Calculated properties

low-density a-InGaZnO$_4$ (ρ = 5.53 g/cm³), 17 O atoms (those within 4 Å of the defect) at an O vacancy holding two H (charge 0; as two H on metals; the missing O was bonded to 2 In and 1 Zn; nearest metals In at 2.0 Å, Zn at 2.1 Å, In at 2.1 Å, Zn at 3.6 Å and Zn at 3.6 Å); r2SCAN (remark: not checked against measurements; a learned potential made the glass); mean initial-state chemical shift in O 1s binding energy with respect to the same sites in the defect-free host 0.06 eV